DFT results

crystal, symmetry, system, lab value, functional, remark, result
monoclinic PdPtGeSi, #11, ε_biax = +0.5% in the (001) plane, -, PET-OMat-S (machine-learned potential), -, "energy relative to the unstrained cell 0.472 meV/atom; mean in-plane stress, positive in tension 0.943 GPa"
monoclinic ordered Cd0.5Hg0.5Se0.25Te0.75, #8, -, -, Stillinger-Weber (force field), without LO-TO splitting, highest zone-center phonon frequency 228 cm-1
monoclinic Ti5ZrN6, #12, -, -, GFN1-xTB (tight binding), -, lowest optical phonon at the zone centre (negative if imaginary) 124.9 cm⁻¹
monoclinic GeO2, #5, -, "GeO2 (hexagonal, P3121): formation enthalpy -551 kJ/mol, or -1.904 eV/atom (298 K)", LDA, -, formation energy -1.73 eV/atom